When a 2-atom Co cluster on Si(111), with one CH3 on each top Si atom (lowest form found, unreacted with the surface) is calculated with PBEsol (remark: the same calculation in r2SCAN+rVV10 missed its lab check; may include a change of the surface itself; an atom lies within the surface; a much lower form may have been missed; the flat form isn't level), the energy per atom relative to the bulk metal is 0.95 eV and the cohesive energy per atom of the adsorbed cluster, including its bonding to the surface, vs. free atoms (positive = bound) is 4.87 eV.
We ran PBEsol on r2SCAN geometries on an Rh atom occupying an Ta site in amorphous Ta50Si20N30 (averaged over sites) (remark: not checked against measurements; a learned potential made the glass) and found that its formation energy of the substitutional atom, bulk Rh and Ta references is 0.78 eV.
We ran r2SCAN on a Ga atom (bonded to 5 O; to 4 O without the defect; 3.92 Å from the defect) at interstitial H (charge -1; as H on metal; nearest metals Zn at 1.6 Å, Zn at 1.6 Å, Zn at 2.6 Å, Zn at 2.8 Å and Zn at 3.5 Å) in amorphous Ga-Zn oxide (Ga:Zn = 1:2) (remark: not checked against measurements; a learned potential made the glass; usually not the lowest form at this charge; includes a lasting rearrangement of the glass; without the cell's charged background, about 0.2 eV higher per unit of positive charge; with the core hole its sign may differ) and found that its Ga 1s binding energy shift without final-state effects, relative to the Ga average in the defect-free film is 0.16 eV and its initial-state Ga 1s core-level shift (CLS) from the same atom's binding energy in the pristine structure is -0.03 eV.
We ran optB88-vdW//PBE0-D3(BJ) on the gas-phase reaction Co2Cl4 → 2 CoCl2 (remark: not checked against measurements; a ground state's spin is unsure) and found that its dissociation enthalpy ΔH_diss at 298 K is 112.7 kJ/mol.
When Nb(OEt)5 adsorbed on hydroxylated α-Al2O3(0001), with 15.3 bridging OH per nm² (coverage 0.73 per nm², intact) is calculated with r2SCAN+rVV10, the adsorption-induced deformation energy of the surface is 0.61 eV, the adsorbate contribution to the deformation energy is 1.14 eV, the adsorbate-surface interaction energy E_int at the adsorbed geometry is -3.69 eV and the E_ads,nl (nonlocal dispersion part of the adsorption energy) is -0.98 eV.
When fcc Cu Σ11 (332)[1-10] symmetric tilt grain boundary containing Co solute (most energetically favourable site, 1 impurity atom per 1.20 nm²) is calculated with r2SCAN, the distance from the Co solute to the nearest Cu atom is 2.49 Å, the Bader charge of the Co solute is 0.19 e, the Hirshfeld magnetic moment of the Co solute is 1.84 μB and the Voronoi volume of the Co solute is 11.5 Å^3.
We ran r2SCAN ΔSCF on r2SCAN+rVV10 geometries on a C atom (bonded to H, 2 C and Mg; C-C 1.39 to 1.47 Å, C-Mg 2.56 Å) of intact adsorbed MgCp2 on amorphous InGaZnO4 surface at a coverage of 6.9 OH per nm² (at a coverage of 0.86/nm²) (remark: not checked against measurements; one small patch, and a learned potential made the glass; the surface is metastable, as it has a lower form; partly dissociated, with a bond stretched by over 18%; a bond of the surface opens) and found that its C 1s BE shift from Cp2Mg vapor (reference atom: C bonded to H, 2 C and Mg) is -1.21 eV, its initial-state part of the C 1s shift (relative to C bonded to H, 2 C and Mg in gaseous MgCp2) is 0.12 eV and its final-state (screening) part of the C 1s shift (relative to C bonded to H, 2 C and Mg in gaseous MgCp2) is -1.33 eV.
We ran scalar-relativistic r2SCAN on an isolated pair of neutral Xe and Re atoms (lowest electronic state found, the interaction energy over the bare nuclei's repulsion) (remark: not checked against measurements) and found that its screening function at r = 0.9 Å is 0.00784, its screening function at r = 1 Å is 0.00559 and its screening function at r = 1.1 Å is 0.00402.
We ran scalar-relativistic r2SCAN on the isolated neutral Mg–Hg diatomic system (lowest unrestricted SCF solution located) (remark: spin-contaminated, so the true ground state's may differ) and found that its net number of unpaired electrons at 1.1 Å is 2.
When bond scission in a free SiCl(SH) molecule to form SiCl and SH is calculated with B2GP-PLYP-D3(BJ)//ωB97X-D3(BJ) (remark: not checked against measurements), the bond dissociation energy D_0 is 3.60 eV.
We ran r2SCAN on a free-standing 0.75 nm diameter [010] nanowire of RhSi in Pnma (10 atoms per repeat, as Rh5Si5) (remark: magnetic here, unlike the bulk, perhaps spuriously; functionals differ widely on its moments; its moments gain little, and may vanish with more k-points) and found that its density of states at the Fermi level is 0.434 states/(eV atom).
We ran PBE0-D3(BJ)/SMD//B3LYP-D4 with 12 explicit outer waters on the formation of [MoO3(C2O4)(H2O)]²⁻ from [MoO4]²⁻ and C2H2O4 in aqueous solution (ligand, in any protonation state: oxalate) (remark: not checked against measurements, and ωB97M-V/SMD's mean absolute error on binding constants is 1.8 log units) and found that its decimal logarithm of the equilibrium constant K at 25 °C is 5.6.